Calculated properties

Q: What does r2SCAN+rVV10 give for a single N adatom on the Zn(0001) surface?
A: The distance to the nearest Zn atom (at its lowest site) is 1.86 Å, the height above the clean surface's outermost atom (at its lowest site) is 1.35 Å, the Bader charge (at its lowest site) is -1.32 e, the magnitude of its Hirshfeld spin moment (at its lowest site) is 0.00 μB and the energy in the hcp hollow less that in the fcc hollow is -0.300 eV.